{"compound": "NH3 adsorbed on the (111) face of iridium after preadsorption of 1.2 C5H4CH3 groups per nm²", "system": "A = 1.61 nm²", "method": "rev-vdW-DF2", "adsorbate net charge from Bader charge analysis [e]": 0.20, "change in surface work function after adsorption [eV]": -0.44, "largest harmonic frequency of the adsorbed species [cm^-1]": 3428}
{"compound": "SiHMe3 adsorbed on dried amorphous SiO2, with strained, exposed Si and 1.4 free OH per nm²", "system": "molecular adsorption, coverage 0.69 nm⁻²", "method": "r2SCAN+rVV10", "remark": "one small patch, and a learned potential made the glass; the surface is metastable, as it has a lower form; at best metastable, as a reacted form is lower in r2SCAN+rVV10", "Q_Bader(adsorbate), net [e]": 0.08, "change in vacuum level on adsorption [eV]": -0.86}